crystal; symmetry; case; theory; remark; result
a-HfO2 between ruthenium (0001) contacts; -; "Ru atom (bonded to 9 Ru at 2.56 to 2.78 Å; in the electrode's outer plane) in a stack"; r2SCAN ΔSCF; "atoms' shifts narrowly missed their lab check; one small model of the interface; the stack has a lower, rebuilt form"; "ΔBE (Ru 3d, Fermi-referenced solid minus vacuum-referenced RuO4 gas) -15.56 eV; Ru 3d core-level shift relative to the mean binding energy inside the electrode -0.42 eV"
SiHCl3(ads) → SiCl3(ads) + H(ads) on Si-terminated C54-phase TiSi2(111); -; -; harmonic transition-state theory on RPBE//rev-vdW-DF2; "an earlier saddle may be higher; only an estimate, as no saddle converged"; "lg(k_rev/s⁻¹) at 300 °C, site-normalised, unit coverages 7.7; log10 of the reaction probability per incident gas molecule at 300 °C -8.2"
gaseous Rh(acac)(chd)⁺; -; doublet, cation of: (acetylacetonato)(1,3-cyclohexadiene)rhodium; ωB97X-D3(BJ); -; "Hirshfeld charge of the rhodium atom 0.59 e; sum of Hirshfeld atomic charges over the acetylacetonate ligand -0.05 e; Hirshfeld charge on the 1,3-cyclohexadiene ligand 0.46 e; unpaired spin population on rhodium from Hirshfeld analysis 0.95; Hirshfeld spin population on the acetylacetonato ligand 0.03; Hirshfeld spin population on the 1,3-cyclohexadiene ligand 0.01"
adsorbed atomic N on substrate-free monolayer WS2; -; coverage of 0.72 × 10¹⁴ cm⁻²; r2SCAN+rVV10; "not checked against measurements; at best metastable, as a reacted form is lower in r2SCAN+rVV10"; "electronic adsorption energy ΔE_ads, exothermic negative -0.99 eV; E(adsorbate/surface) − E(surface) − ½E(N2) 3.80 eV"
originally bare (010) face of alpha-MoO3 after uptake of 7.0 HF molecules per square nanometer; -; 1.29 nm² supercell; HSE06//r2SCAN+rVV10; "a rebuilt layer, which a real surface needn't reach; the slab may be too thin"; "valence band edge of the top half of the slab, referenced to the vacuum level -9.32 eV; CBM of the slab's upper half vs. vacuum -5.70 eV"
cubic Sc2O3; Ia-3, no. 206; H interstitial (H_i), in the lowest-energy configuration along its migration path; PBEsol; not checked against measurements; "relaxation volume for q = +1, EF at the VBM 2.4 Å^3; relaxation volume (charge state +1, electron reservoir at the CBM) 3.4 Å^3"
initially bare α-quartz SiO2(0001), closed by siloxane bridges, after replacing 1.4 O per nm² by 2 F each; -; 1.44 nm² cell; r2SCAN+rVV10; -; vacuum potential energy step change from the unmodified surface, relative to the deep-slab potential 0.14 eV
the gas-phase reaction [TaCl5]2 → 2 TaCl5; -; -; a collision-limit estimate on PBE0-D3(BJ); "not checked against measurements; at the collision or kT/h limit"; upper limit of log10 k∞ (k∞ in s⁻¹) at 300 °C 13.1